First-principles data

r2SCAN+rVV10 run on clean β-Ga2O3(010) surface, surface Ga atom (bonded to 3 O, and to O of the adsorbate; 0.2 Å below the adsorbate-free surface's top heavy atom) beside intact adsorbed MoO2Cl2, adsorbed at a surface density of 0.73 × 10¹⁴ per cm² (remark: the surface is metastable, as it has a lower form; at best metastable, as a reacted form is lower) finished: Ga-O bond length (min) = 1.76 angstrom, longest Ga–O bond length = 1.89 angstrom, length of the Ga-O bond to the adsorbed species = 1.89 angstrom